- TlCuMnTeSe2 in P21/m: r2SCAN field gradient Vzz (Mn) -0.82 ×10²¹ V/m², field gradient's asymmetry (Mn) 0.83, quadrupole coupling size (Mn) 6.51 MHz, highest NQR line (Mn) 1.77 MHz, field gradient Vzz (Te) -16.6 ×10²¹ V/m², field gradient's asymmetry (Te) 0.33
- Ba2HfF8 in No. 8: r2SCAN field gradient Vzz (Ba) -11.0 ×10²¹ V/m², field gradient's asymmetry (Ba) 0.37, quadrupole coupling size (Ba) 63.0 MHz, highest NQR line (Ba) 32.2 MHz, field gradient Vzz (Hf) 29.6 ×10²¹ V/m², field gradient's asymmetry (Hf) 0.30
- Y2Cr4Zn3C3 in No. 15: r2SCAN nearest neighbours (Cr–C) 1.99 Å, nearest neighbours (Y–C) 2.41 Å, nearest neighbours (Zn–Zn) 2.67 Å
- Ba4Sn3O10 in No. 64: r²SCAN shifted to the HSE06 gap refractive index at long wavelengths 1.90, electronic permittivity 3.62, refractive index at 589 nm 1.94, birefringence at long wavelengths 0.048, birefringence at 589 nm 0.051, Abbe number 39
- Tl2CdSnS4 in I-42m: r²SCAN+SOC valence spin splitting 0.00 meV, conduction spin splitting 0.00 meV, conduction spin splitting coefficient α 0.07 eV Å
- La2RhPt3Ga4 in No. 115: r2SCAN electrons per atom (filled shells, La 5d) 2.0, band centre from the Fermi level (filled shells, La 5d) -2.82 eV, electrons per atom (filled shells, La 4f) 0.2, band centre from the Fermi level (filled shells, La 4f) -2.01 eV, electrons per atom (filled shells, Rh 4d) 8.4, band centre from the Fermi level (filled shells, Rh 4d) -2.52 eV
- C14H12N4PbS2 in Pc: r²SCAN+rVV10 bulk modulus 14 GPa
- LaSc3Al8 in No. 156: r2SCAN states at the Fermi level 0.56 per eV per atom
- ordered Hf0.5Zr0.5O2 in No. 109: r2SCAN bulk modulus 194 GPa
- CsMn2PdBr8 in No. 2: r²SCAN+U+rVV10 hole mass (at 7° from [10−1]) 5.1 m_e, hole mass (at 23° from [111]) 14 m_e, hole mass (at 24° from [1−11]) 23 m_e
- Na2Ir(OH)6 in P-1: r²SCAN+rVV10 mean spins with what they induce (Ir) 1 μB
- Ba2UOsO8 in No. 2: r2SCAN mean Bader charge (Ba) 1.66 e, mean Bader charge (U) 2.95 e, mean Bader charge (Os) 2.47 e, mean Bader charge (O) -1.09 e
- Ca2Ir2ZnGe3 in No. 8: r2SCAN interband ε2 (0.5 eV) 56, interband ε2 (0.75 eV) 40, interband ε2 (1 eV) 30, interband ε2 (1.25 eV) 24, interband ε2 (1.5 eV) 21, interband ε2 (2 eV) 13
- Rb2NpO3 in Cmc21: r2SCAN magnetisation 0.27 T
- Fe3In2S2 in R-3m: r²SCAN+SOC spin magnetisation 0.70 T
- YSnS in No. 129: r2SCAN mean Bader charge (Y) 1.90 e, mean Bader charge (Sn) -0.47 e, mean Bader charge (S) -1.43 e